## ErNaO2 [C2/c], C atom occupying an O lattice site (CO), 8f position, fractional coordinates 0.21, 0.44, 0.21, synthesis conditions most favouring the defect
r2SCAN with HSE06 band edges results
formation energy in the +4 charge state with the Fermi level at the valence band maximum: -4.48 eV
formation energy in the +3 charge state with the Fermi level at the valence band maximum: -2.47 eV
formation energy in the +1 charge state with the Fermi level at the valence band maximum: 2.01 eV
formation energy in the 0 charge state with the Fermi level at the valence band maximum: 4.10 eV
formation energy in the -1 charge state with the Fermi level at the valence band maximum: 7.61 eV
formation energy in the -2 charge state with the Fermi level at the valence band maximum: 11.95 eV

## Cu3RuY4 [P4/mmm], neutral Y-site vacancy (VY), Wyckoff position 2g (0, 0, 0.37), Y-rich limit
r²SCAN results
ΔE_f: 2.02 eV